We ran DFT-r2SCAN on bismuth gold oxide (BiAuO₂) (R-3m, rhombohedral) and found that its oxygen 2p occupation number per atom is 5.0 and its occupied O 2p band center relative to the valence band maximum is -3.86 eV.
When C₇H₉Br₄NTi (Aea2, orthorhombic) is calculated with r2SCAN+rVV10, the carbon 2p occupation number per atom is 2.9, the occupied C 2p band center relative to the valence band maximum is -4.19 eV, the bromine 4p occupation number per atom is 5.3 and the occupied Br 4p band center relative to the valence band maximum is -1.31 eV.
When yttrium indium oxide (Y₃InO) (P6₃/mmc, hexagonal) is calculated with DFT-r2SCAN, the oxygen 2p occupation number per atom is 4.9 and the occupied O 2p band center relative to the Fermi level is -6.27 eV.
When intermetallic PdInSn₂ (P2₁/m, monoclinic) is calculated with DFT-r2SCAN, the palladium 4d occupation number per atom is 9.3, the occupied Pd 4d band center relative to the Fermi level is -3.51 eV, the indium 5s occupation number per atom is 1.4, the occupied In 5s band center relative to the Fermi level is -4.75 eV, the indium 5p occupation number per atom is 1.7 and the occupied In 5p band center relative to the Fermi level is -4.03 eV.
We ran DFT-r2SCAN on Sr2Pd4AsP3 (P-4m2) and found that its palladium 4d occupation number per atom is 9.3, its occupied Pd 4d band center relative to the Fermi level is -3.56 eV, its arsenic 4s occupation number per atom is 1.7, its occupied As 4s band center relative to the Fermi level is -11.16 eV, its arsenic 4p occupation number per atom is 3.7 and its occupied As 4p band center relative to the Fermi level is -3.80 eV.
When potassium silver manganese bromide (KAgMnBr₄) (P2₁/m, monoclinic) is calculated with r2SCAN+U+rVV10, the bromine 4p occupation number per atom is 5.6 and the occupied Br 4p band center relative to the valence band maximum is -2.07 eV.
We ran r2SCAN+rVV10 on LiBiBr4 (C2/m) and found that its bismuth 6s occupation number per atom is 2.0, its occupied Bi 6s band center relative to the valence band maximum is -9.48 eV, its bismuth 6p occupation number per atom is 2.0, its bromine 4p occupation number per atom is 5.4 and its occupied Br 4p band center relative to the valence band maximum is -1.59 eV.
We ran r2SCAN+U on Rb2UI6 (P21/c) and found that its rubidium 4p occupation number per atom is 6.0, its occupied Rb 4p band center relative to the valence band maximum is -9.99 eV, its uranium 6d occupation number per atom is 2.4, its uranium 5f occupation number per atom is 2.8, its occupied U 5f band center relative to the valence band maximum is -0.63 eV and its iodine 5p occupation number per atom is 5.4.
We ran DFT-r2SCAN on sodium palladium sulfide (Na₂PdS₂) (Cmc2₁, orthorhombic) and found that its palladium 4d occupation number per atom is 8.9, its occupied Pd 4d band center relative to the valence band maximum is -2.54 eV, its sulfur 3p occupation number per atom is 4.9 and its occupied S 3p band center relative to the valence band maximum is -2.52 eV.
When zinc tin fluoride (Zn₂SnF₆) (P-31m, trigonal) is calculated with DFT-r2SCAN, the zinc 3d occupation number per atom is 10, the occupied Zn 3d band center relative to the valence band maximum is -4.53 eV, the tin 5s occupation number per atom is 1.9, the occupied Sn 5s band center relative to the valence band maximum is -3.26 eV, the tin 5p occupation number per atom is 0.6 and the occupied Sn 5p band center relative to the valence band maximum is -4.80 eV.
We ran r2SCAN+rVV10 on C12H10Dy2O16 (P-1) and found that its dysprosium 5d occupation number per atom is 1.2, its occupied Dy 5d band center relative to the valence band maximum is -4.20 eV, its hydrogen 1s occupation number per atom is 0.4, its occupied H 1s band center relative to the valence band maximum is -6.52 eV, its carbon 2p occupation number per atom is 2.3 and its occupied C 2p band center relative to the valence band maximum is -5.23 eV.
When RhSbO4 (P21/c) is calculated with DFT-r2SCAN, the rhodium 4d occupation number per atom is 7.2, the occupied Rh 4d band center relative to the valence band maximum is -2.82 eV, the antimony 5s occupation number per atom is 0.7, the occupied Sb 5s band center relative to the valence band maximum is -10.12 eV, the antimony 5p occupation number per atom is 1.0 and the occupied Sb 5p band center relative to the valence band maximum is -7.15 eV.
We ran r2SCAN+rVV10 on cesium gadolinium manganese sulfide (CsGdMnS₃) (Cmcm, orthorhombic) and found that its cesium 5p occupation number per atom is 6.0, its occupied Cs 5p band center relative to the valence band maximum is -7.95 eV, its gadolinium 5d occupation number per atom is 1.9, its gadolinium 4f occupation number per atom is 7.1, its occupied Gd 4f band center relative to the valence band maximum is -4.30 eV and its manganese 3d occupation number per atom is 5.4.
We ran DFT-r2SCAN on intermetallic HoAuSn (P6₃mc, hexagonal) and found that its tin 5p occupation number per atom is 3.2 and its occupied Sn 5p band center relative to the Fermi level is -3.36 eV.
We ran DFT-r2SCAN on Ca3Au3In (Pnma) and found that its gold 5d occupation number per atom is 9.8, its occupied Au 5d band center relative to the Fermi level is -4.80 eV, its indium 5s occupation number per atom is 1.6, its occupied In 5s band center relative to the Fermi level is -5.55 eV, its indium 5p occupation number per atom is 3.0 and its occupied In 5p band center relative to the Fermi level is -2.21 eV.
When InCmCl₆ (C2, monoclinic) is calculated with r2SCAN+rVV10, the indium 5s occupation number per atom is 0.8, the occupied In 5s band center relative to the valence band maximum is -6.15 eV, the indium 5p occupation number per atom is 1.4, the occupation number n_6d per Cm atom is 1.6, the occupation number n_5f per Cm atom is 7.1 and the occupied Cm 5f band center relative to the VBM is -1.33 eV.